InH2F [P4/mmm], (001) in-plane biaxial strain of -0.5% by PBEsol → strain normal to the (001) plane 0.039 %
tetragonal SrHfO3 [I4/mcm], -0.8% biaxial strain in the (001) plane by PBE → strain normal to the (001) plane 0.419 %